DFT results

formula	symmetry	case	functional	result
ordered In$_{0.75}$Al$_{0.25}$N	Cm, No. 8	-	r²SCAN	calculated VBM–CBM gap 0.66 eV
NiAs-type chromium antimonide (10-10)	-	13.9 Å slab	GGA-PBE	density of states within about 0.2 eV of the Fermi energy 0.510 states/eV per atom; largest on-site spin moment 3.032 μB
AlPt$_3$ (101)	I4/mcm, No. 140	8.9 Å slab	PET-OMAD-S (machine-learned potential)	surface energy 1.67 J m-2
ordered InAs$_{0.25}$Sb$_{0.5}$P$_{0.25}$	Pm, No. 6	-	LDA	excess enthalpy over a mechanical mixture of Amm2 In$_4$AsSb$_3$ and Amm2 In$_4$AsP$_3$ 28.04 meV atom⁻¹; shear modulus (VRH average) 23.60 GPa; Young's modulus (Voigt–Reuss–Hill average) 61.71 GPa; highest phonon frequency at q = 0 for the cell used in the calculation 297.9 cm⁻¹; VRH Poisson's ratio 0.307; Vickers hardness H$_V$ from an empirical formula 3.564 GPa